| Compound | Symmetry | System | Theory | Remark | Result |
|---|---|---|---|---|---|
| ordered Sr₀.₂₅Ca₀.₇₅Au | P3m1 | - | r2SCAN+rVV10 | - | average DOS within approximately ±0.2 eV of the Fermi level 0.440 states/eV per atom |
| Hf₃S₄SeTe | P3m1 | +1.6% (0001) biaxial strain | r2SCAN+D3(BJ) | - | average DOS within approximately ±0.2 eV of the Fermi level 0.191 states/eV per atom; energy difference ΔE with respect to the unstrained lattice 4.497 meV per atom; half-trace of the in-plane stress tensor (compression negative) 2.123 GPa |
| Hg3WN4 | I-42m | +2% uniaxial strain along [001] | vdW-DF3-opt2 | - | average DOS within approximately ±0.2 eV of the Fermi level 0.174 states/eV per atom |
| Al-Ni-Ag compound Al₄Ni₃Ag | P4̄m2 | +1.6% uniaxial deformation along [001], cell otherwise fixed | r2SCAN | - | average DOS within approximately ±0.2 eV of the Fermi level 0.321 states/eV per atom; energy difference ΔE with respect to the unstrained lattice 2.105 meV per atom; σ (uniaxial, tension positive) 3.256 GPa |
| RhPdNi₂Si₂ (rhodium palladium nickel silicide) | P4mm | at the lattice parameters of RhPdNi₂Ge₂ | SCAN | - | average DOS within approximately ±0.2 eV of the Fermi level 0.351 states/eV per atom |
| Mn-Fe-Pt-Co compound Mn₃Fe₃PtCo | P4mm | +1.5% (001) biaxial strain | r2SCAN | - | average DOS within approximately ±0.2 eV of the Fermi level 0.923 states/eV per atom; spin polarization P close to the Fermi level 2.16 %; max. atomic spin moment m_s 3.082 μ_B |
| Cr-Ni compound Cr₅Ni₃ | Cmmm | - | r2SCAN | - | average DOS within approximately ±0.2 eV of the Fermi level 0.948 states/eV per atom; Voigt–Reuss–Hill shear modulus 82.08 GPa; isotropic Young's modulus in the Voigt–Reuss–Hill (VRH) scheme 223.1 GPa; Poisson's ratio ν_H in the Hill approximation 0.359; longitudinal sound velocity v_l (polycrystalline) 6.711 km/s; polycrystalline transverse sound velocity 3.150 km/s |
| ZnRhTe (zinc rhodium telluride) | F4̄3m | +1.2% (110) biaxial strain | PBEsol | doubtful: the differences between the cells may be largely numerical noise or rounding | average DOS within approximately ±0.2 eV of the Fermi level 0.464 states/eV per atom |
| Hf₂TaSe₆ (hafnium tantalum selenide) | R3̄ | +1.6% (0001) biaxial strain | rev-vdW-DF2 | - | average DOS within approximately ±0.2 eV of the Fermi level 0.442 states/eV per atom; energy difference ΔE with respect to the unstrained lattice 5.243 meV per atom; half-trace of the in-plane stress tensor (compression negative) 2.189 GPa |
| CaMn₂C₂ (calcium manganese carbide) | Fddd | AFM, alternating (010) planes | v2-sregTM | - | average DOS within approximately ±0.2 eV of the Fermi level 0.895 states/eV per atom; max. atomic spin moment m_s 0.581 μ_B |
| B₃N₂As | Fmm2 | - | r2SCAN+D4 | - | average DOS within approximately ±0.2 eV of the Fermi level 0.104 states/eV per atom |
| Ni-In compound Ni₃In | P6₃/mmc | -1.6% [0001] uniaxial strain | r2SCAN | - | average DOS within approximately ±0.2 eV of the Fermi level 0.808 states/eV per atom; spin polarization P close to the Fermi level -58.82 %; max. atomic spin moment m_s 0.312 μ_B; energy difference ΔE with respect to the unstrained lattice 2.464 meV per atom; σ (uniaxial, tension positive) -4.026 GPa |
| NbSiSe | P4/nmm | +1.6% biaxial strain in the (001) plane, other dimensions held | LDA | - | average DOS within approximately ±0.2 eV of the Fermi level 0.444 states/eV per atom |
| NiAl₃ (nickel trialuminide) | P6₃/mmc | - | LDA | - | average DOS within approximately ±0.2 eV of the Fermi level 0.491 states/eV per atom |
| Sc₂C (discandium carbide) | P3̄m1 | under 4 GPa | HSE06 | - | average DOS within approximately ±0.2 eV of the Fermi level 0.489 states/eV per atom; ⟨v_F⟩ 2.713 10⁵ m/s |
| CdSe | Fm-3m | - | SCAN+rVV10 | - | average DOS within approximately ±0.2 eV of the Fermi level 0.234 states/eV per atom; ⟨v_F⟩ 3.317 10⁵ m/s; E − E(NiAs-type) -34.68 meV per atom |